ZrPtSi in F4̄3m / PET-OMAD-S (machine-learned potential) / heat of formation -1.1 eV per atom
ordered Sn₀.₅Ge₀.₅Se in Pmc2₁ / rVV10 / heat of formation -0.4 eV per atom
ScGaS₃ in P3m1, nanosheet, 1-layer slab / PBE+D3(BJ) / heat of formation -1.3 eV per atom
ordered PbTe₀.₁₂₅S₀.₁₂₅Se₀.₇₅ in P2/m / MACE-MPA-0 (machine-learned potential) / heat of formation -0.5 eV per atom
tetragonal bismuth(III) oxybromide, nanosheet, 1-layer slab / r²SCAN+D3(BJ) / heat of formation -1.3 eV per atom
tetragonal calcium titanium trioxide / DFT (PBE) / heat of formation -3.1 eV per atom [experiment: CaTiO3 (perovskite, orthorhombic, Pnma): formation enthalpy = -1661 kJ/mol (298 K)]
NaBiZr₂O₆ in C2/m / DFT (PBE) / heat of formation -2.5 eV per atom
ordered Zr₀.₅Ti₀.₅Si₂ in Amm2 / DFT (LDA) / heat of formation -0.7 eV per atom
TaSnS₂Se₂ in P3m1 / PBE+D3(BJ) / heat of formation -0.6 eV per atom
chalcopyrite copper indium selenide / DFT (PBE) (remark: doubtful: it includes the strain energy of another functional's geometry) / heat of formation -0.4 eV per atom [experiment: formation enthalpy = -200 kJ/mol]
Ti₃AlN₄ in P3m1 / DFT (r2SCAN) / heat of formation -1.5 eV per atom
ordered Cs₀.₂₅K₀.₇₅Cl in Im3̄m / DFT (LDA) / heat of formation -2.1 eV per atom